DFT results

Within r²SCAN+SOC, GaPt3 [#140] is found to have a density of states within about 0.2 eV of the Fermi level of 0.538 states/eV per atom.
Within r²SCAN, a (110)-oriented surface of ZnNiHfMg [#216] (8.9 Å film) is found to have a density of states within about 0.2 eV of the Fermi level of 0.568 states/eV per atom.
A (110)-oriented surface of MoW5 [#123] (4.5 Å film) was studied in PBEsol (remark: doubtful), where its density of states within about 0.2 eV of the Fermi level equals 0.924 states/eV per atom.
Within HSE03, a (110)-oriented surface of AuNbZr2 [#123] (4.8 Å film) (remark: doubtful) is found to have a density of states within about 0.2 eV of the Fermi level of 1.064 states/eV per atom.
Within r²SCAN+SOC, AgAu8 [#139] is found to have a density of states within about 0.2 eV of the Fermi level of 0.286 states/eV per atom.
Within HSE06, a (100)-oriented surface of ordered Mg0.75Zn0.25Ga [#71] (4.5 Å film) (remark: doubtful) is found to have a density of states within about 0.2 eV of the Fermi level of 0.421 states/eV per atom.
Within optB88-vdW, a (100) slab of Zn3AuCa (about 8 Å thick) (remark: doubtful) is found to have a density of states within about 0.2 eV of the Fermi level of 0.491 states/eV per atom.
Within PBEsol, a (100)-oriented surface of Ga2AgRhLa [#129] (6.5 Å film) is found to have a density of states within about 0.2 eV of the Fermi level of 0.606 states/eV per atom.